We ran r2SCAN+rVV10 on the (0001) surface plane of HfNH in R$\bar{3}$m and found that its valence band maximum below the vacuum level is 5.24 eV.
When Rb$_2$Sn$_2$O$_3$ in R$\bar{3}$m is calculated with HSE06 hybrid DFT, the calculated E$_g$^dir is 1.74 eV.
We ran a learned potential, on slabs that it relaxed and DFT didn't on CaMgF$_4$ in C2/c and found that its average surface energy of the equilibrium crystal shape from slabs relaxed with a machine-learned potential rather than DFT is 0.63 J/m^2, its area fraction of the dominant facet family in the Wulff shape (MLIP-relaxed slabs, no DFT relaxation) is 45 %, its equilibrium morphology flatness from MLFF-optimised slabs without DFT re-optimisation is 1.02, its elongation of the Wulff polyhedron based on surface slabs relaxed by a machine-learned force field instead of DFT is 1.24 and its Wulff shape sphericity (MLIP-relaxed slabs, no DFT relaxation) is 0.90.
We ran HSE06 defect energies in mass action on MoS$_2$ with 10^19.5 niobium dopant atoms per cubic centimetre, synthesized at 700 °C with the anion share set to 0.7 (remark: an upper limit) and found that its log10 of the compensating charge density in cm⁻³ is 12.
When the (101) surface plane of L10 PdCd is calculated with r2SCAN meta-GGA, the E$_{surf}$ is 1.09 J/m^2.
When beta-cuprous iodide in P6$_3$mc is calculated with r2SCAN meta-GGA, the total magnetic moment per atom is 0.00 Bohr magnetons per atom.
When Rh3Cd2Ge in P-3m1 is calculated with r2SCAN meta-GGA, the total magnetic moment per atom is 0.00 Bohr magnetons per atom.
When SmCo2Ge2 in I4/mmm is calculated with r2SCAN meta-GGA, the enthalpy of formation is -0.56 eV/atom.
We ran VASP (PBE) on NV⁻ in 3C-SiC with side C and back Ge+Ge at (+0.5, +0.5, 0)% strain and found that its spin-Hamiltonian parameter D is 1380 MHz, its transverse anisotropy parameter E is 576 MHz and its isotropic hyperfine coupling of ¹³C at C1 is 48.4 MHz.
When Y$_4$Ni$_4$I in P$\bar{3}$m1 is calculated with r2SCAN+rVV10 (remark: the magnetic order is undecided), the total magnetic moment per atom is 0.00 Bohr magnetons per atom.
When Pb2GaF7 in P-1 is calculated with r2SCAN meta-GGA, the total magnetic moment per atom is 0.00 Bohr magnetons per atom.
We ran golden-rule ionisation rates on PBE orbitals with energies matched to HSE06 on 0.85 µm of In2AsP, doped to 1e15 cm⁻³ and found that its electron impact ionization threshold is 3.47 eV.
When beryllium-doped CuGaSe$_2$ with a dopant concentration of 10^16 cm⁻³, grown at 950 °C with anion and copper shares of 1 and 0.88 respectively is calculated with VASP (PBEsol with hybrid band edges), the log₁₀ of the hole density in cm⁻³ is 18.53, the log10 of the compensating charge density in cm⁻³ is 20.64 and the thermodynamic supersaturation is -1.25 eV.
When Ba$_3$MgS$_3$Cl$_2$ in P6$_3$/mcm is calculated with r2SCAN+rVV10, the enthalpy of formation is -2.45 eV/atom.
When Sr3H4(BH4)2 in Immm is calculated with r2SCAN meta-GGA, the calculated density is 2.67 g/cm³, the energy above the lowest-energy combination of other phases is 6 meV/atom and the crystal binding energy relative to isolated atoms is 3.20 eV/atom.
When TiCoGa$_5$ in P4/mmm is calculated with BEEF-vdW, the enthalpy of formation is -0.28 eV/atom.
We ran HSE06 hybrid DFT on BeGa$_2$I$_4$ in P2$_1$ and found that its calculated E$_{gap}$ is 2.97 eV.
When H–Si(NH)–O–Si(O)–H dimers at +2% strain is calculated with DFT (PBE), the E$_{strain}$ + E$_{steric}$ is 1.48 eV per dimer.
We ran VASP (PBEsol with hybrid band edges) on WS$_2$ with 10^20.7 tantalum dopant atoms per cubic centimetre, synthesized at 900 °C with the anion share set to 0.6 and found that its log₁₀ of the hole density in cm⁻³ is 20.70 and its thermodynamic supersaturation is 0.197 eV.
When NbSe$_2$Cl$_2$ in P$\bar{1}$ is calculated with r2SCAN+rVV10, the total magnetic moment per atom is 0.00 Bohr magnetons per atom.
In experiments on Li3N (hexagonal, P6/mmm), the density is 1.27 g/cm³ (298 K). We ran r2SCAN meta-GGA on Li$_3$N (trilithium nitride) in P6$_3$/m and found that its calculated density is 1.40 g/cm³, its crystal binding energy relative to isolated atoms is 2.79 eV/atom and its N(E$_F$) is 0.024 per eV per atom.
We ran r2SCAN+rVV10 on double perovskite calcium magnesium tungstate and found that its enthalpy of formation is -3.07 eV/atom.
We ran r2SCAN meta-GGA on the (114) surface plane of ThNi$_2$B$_2$C in I4/mmm (non-spin-polarized) and found that its E$_{surf}$ is 1.78 J/m^2.
We ran golden-rule ionisation rates on PBE orbitals with energies matched to HSE06 on 1e15 cm⁻³ doped Ga$_2$AsP of thickness 1.7 µm and found that its electron impact ionization threshold is 3.38 eV.